First-principles data

| formula | symmetry | system | method | remark | result |
|---|---|---|---|---|---|
| 2H-MoTe2 | P63/mmc | Ir on Mo's site | r2SCAN+rVV10 with HSE06 band edges | such peaks were too low in GaN | PL peak position for radiative electron capture by the +1 charge state 0.54 eV |
| magnesium zinc selenide (MgZnSe₂) | P-4m2, tetragonal | antimony substitutional on zinc (Sb_Zn), an ordered alloy | r2SCAN+rVV10 with HSE06 band edges | such peaks were too low in GaN | Eem (radiative h⁺ capture, initial charge 0) 1.22 eV |
| Ge₄SeS₃ | P-1, triclinic | antimony substitutional on germanium (Sb_Ge), an ordered alloy, on the 2i site with 3 S neighbours at a mean 2.44 Å | r2SCAN+rVV10 with HSE06 band edges | such peaks were too low in GaN; this method missed its lab check on levels | Eem (radiative h⁺ capture, initial charge -1) 0.42 eV |
| MgAl2O4 spinel | Fd-3m | Zr on Mg's site | r2SCAN with HSE06 band edges | such peaks were too low in GaN | Eem (radiative h⁺ capture, initial charge +1) 4.11 eV |
| antimonselite (Sb₂Se₃) | - | silicon substitutional on selenium (Si_Se), on the 4c site with 3 Sb neighbours at a mean 2.87 Å | r2SCAN+rVV10 with HSE06 band edges | such peaks were too low in GaN | Eem (radiative h⁺ capture, initial charge -2) 0.42 eV |
| indium aluminum phosphide (InAlP₂) | P-4m2, tetragonal | molybdenum in an interstitial position (Moᵢ) | r2SCAN with HSE06 band edges | a lower state may be missing; such peaks were too low in GaN | Eem (radiative h⁺ capture, initial charge 0) 0.98 eV |
| corundum-type Ga₂O₃ | - | gold in an interstitial position (Auᵢ) | r2SCAN with HSE06 band edges | a lower state may be missing; an unsure finite-size correction; a charge may not be stable; the guest may have taken a host atom's site; such peaks were too low in GaN | Eem (radiative h⁺ capture, initial charge +2) 1.35 eV |
| luzonite-type AlGa₃As₄ | - | phosphorus substitutional on gallium (P_Ga), an ordered alloy | r2SCAN with HSE06 band edges | such peaks were too low in GaN | Eem (radiative h⁺ capture, initial charge 0) 0.86 eV |
| gallium aluminum arsenide (Ga₇AlAs₈) | F-43m, cubic | strontium substitutional on aluminum (Sr_Al), an ordered alloy | r2SCAN with HSE06 band edges | such peaks were too low in GaN; this method missed its lab check on levels | PL peak position for radiative electron capture by the 0 charge state 0.74 eV |
| ferroelectric TaLiO₃ | - | silver substitutional on tantalum (Ag_Ta) | r2SCAN with HSE06 band edges | such peaks were too low in GaN | Eem (radiative h⁺ capture, initial charge -3) 1.90 eV |
| cubic Sc2O3 | Ia-3 | interstitial K | r2SCAN with HSE06 band edges | the carriers may be the host's own; a lower state may be missing; such peaks were too low in GaN | Eem (radiative h⁺ capture, initial charge 0) 3.50 eV |
| sphalerite (ZnS) | - | tantalum substitutional on zinc (Ta_Zn) | r2SCAN with HSE06 band edges | such peaks were too low in GaN | PL peak position for radiative electron capture by the +2 charge state 1.80 eV |
| Zn2SnO4 | P4122 | Re on Zn's site, on the 4a site with 6 O neighbours at a mean 2.13 Å | r2SCAN with HSE06 band edges | an unsure finite-size correction; such peaks were too low in GaN | PL peak position for radiative electron capture by the +3 charge state 1.27 eV |
| gallium aluminum phosphide (GaAl₃P₄) | P-43m, cubic | zinc in an interstitial position (Znᵢ), an ordered alloy | r2SCAN with HSE06 band edges | a lower state may be missing; the guest may have taken a host atom's site; such peaks were too low in GaN | Eem (radiative h⁺ capture, initial charge 0) 0.75 eV |
| indium aluminum arsenide (InAl₃As₄) | P-43m, cubic | chromium substitutional on indium (Cr_In), an ordered alloy | r2SCAN with HSE06 band edges | such peaks were too low in GaN; this method missed its lab check on levels | Eem (radiative h⁺ capture, initial charge -1) 1.05 eV |
| zircon-type HfSiO₄ | - | nickel substitutional on hafnium (Ni_Hf) | r2SCAN with HSE06 band edges | such peaks were too low in GaN; this method missed its lab check on levels | PL peak position for radiative electron capture by the -1 charge state 4.30 eV |
| stibnite Sb2S3 | Pnma | interstitial Ni | r2SCAN+rVV10 with HSE06 band edges | a lower state may be missing; such peaks were too low in GaN | Eem (radiative h⁺ capture, initial charge 0) 0.68 eV |
| gallium aluminum phosphide (Ga₃AlP₄) | P-43m, cubic | molybdenum in an interstitial position (Moᵢ), an ordered alloy | r2SCAN with HSE06 band edges | a lower state may be missing; such peaks were too low in GaN | PL peak position for radiative electron capture by the +1 charge state 1.11 eV |
| rhombohedral LaAlO3 | R-3c | interstitial W | r2SCAN with HSE06 band edges | a lower state may be missing; such peaks were too low in GaN | PL peak position for radiative electron capture by the +3 charge state 1.03 eV |
| Aurivillius-phase Ta₂Bi₂SrO₉ | Cmc2₁, orthorhombic | copper substitutional on bismuth (Cu_Bi) | r2SCAN with HSE06 band edges | such peaks were too low in GaN; this method missed its lab check on levels | PL peak position for radiative electron capture by the 0 charge state 1.20 eV |
| tetragonal BaTiO3 | P4mm | Bi on Ti's site | r2SCAN with HSE06 band edges | the perfect host is probably unstable at 0 K; such peaks were too low in GaN; this method missed its lab check on levels | Eem (radiative h⁺ capture, initial charge -1) 0.95 eV |
| magnesium zinc selenide (MgZn₃Se₄) | P-43m, cubic | ruthenium substitutional on zinc (Ru_Zn), an ordered alloy | r2SCAN with HSE06 band edges | such peaks were too low in GaN | PL peak position for radiative electron capture by the +2 charge state 1.74 eV |
| 3R-MoS₂ | - | lead substitutional on molybdenum (Pb_Mo) | r2SCAN+rVV10 with HSE06 band edges | such peaks were too low in GaN | Eem (radiative h⁺ capture, initial charge -2) 0.86 eV |
| PbZrO3 | Pbam | Ge on Zr's site | r2SCAN with HSE06 band edges | the carriers may be the host's own; a charge may not be stable; such peaks were too low in GaN | PL peak position for radiative electron capture by the +4 charge state 2.19 eV |